Computed values

DFT-r2SCAN run on BaAg2Al, thin (11-20)-oriented layer, ~11 Å thick, indexed on the ordered crystal's axes, outermost Ag replaced by Cu finished: density of states within about 0.2 eV of the Fermi energy = 0.696 states/eV per atom
vdW-DF3-opt2 run on W2RuNi, (100) film, about 8 Å thick ({110} on the underlying tetragonal axes), with Rh for the outermost Ni finished: work function φ = 4.99 eV
SOGGA run on NiBi2O6 in P42/mnm, tetragonal, (001) surface, 14.7 Å thick film (remark: doubtful: it includes the strain energy of another functional's geometry) finished: γ_surf = 1.11 J/m2
DFT-PBEsol run on Pd5Pt3Te12 in Pm, monoclinic finished: E_f = -0.36 eV per atom
DFT-r2SCAN run on Y4Zn3In in R-3m, neutral He interstitial, 32-atom cell, from the pure elements finished: defect formation energy = 1.97 eV
DFT (LDA) run on TaMn4Zn in F-43m, cubic, Zn_{Ta}^{0}, supercell of 24 atoms (remark: doubtful) finished: density of states within about 0.4 eV of the Fermi energy = 1.319 states/eV per atom, net μ_spin per cell = 1.187 Bohr magnetons, largest local magnetic moment (spin contribution) = 0.147 Bohr magnetons
DFT-PBEsol run on In5AlAs5Sb in P3m1, neutral In interstitial, 36-atom cell finished: calculated gap between the highest occupied and lowest unoccupied levels = 0.000 eV
DFT-HSE06 run on Ru2GeSn in P4/mmm, tetragonal finished: density of states within about 0.2 eV of the Fermi energy = 0.158 states/eV per atom, average Fermi velocity = 8.175 10⁵ m/s
DFT-HSE06 run on Sc5Si2Bi in Fmmm, orthorhombic, v_{Bi}^{0}, 32-atom supercell, elemental reference states (remark: doubtful: it includes the strain energy of another functional's geometry) finished: defect formation energy = 3.91 eV
DFT-HSE06 run on CoTeS2 in R-3m, rhombohedral, Co_{S}^{0}, supercell of 28 atoms finished: density of states within about 0.4 eV of the Fermi energy = 0.219 states/eV per atom
DFT-PBEsol run on TiNbZnSn in Pmmm, neutral Nb vacancy, 32-atom cell, from the pure elements finished: defect formation energy = 0.87 eV
DFT-PBEsol run on TaMoN in P4/nmm, tetragonal, Sn_{Ta}, on 1 of 8 sublattice sites finished: substitutional energy = 4.48 eV
GAM run on Pb3S2Se in P21/m, (010) surface, 12.0 Å film (remark: doubtful: it includes the strain energy of another functional's geometry) finished: γ_surf = 0.11 J/m2
DFT-HSE06 run on Rh2Ni in P-3m1 finished: calculated VBM–CBM gap = 0.00 eV
rev-vdW-DF2 run on Ge3NO4F3 in R3, rhombohedral finished: lowest photon energy hν with α ≥ 10 μm⁻¹ = 4.247 eV, reflectance R at λ = 589 nm = 11.98 %, refractive index at 589 nm = 2.059, extinction coefficient at 589 nm = 0.020, refractive index at 193 nm = 1.792, extinction coefficient at 193 nm = 0.954
r2SCAN+D3(BJ) run on TaCl3Br in Immm, neutral Br interstitial, 30-atom cell, from the pure elements finished: defect formation energy = 1.24 eV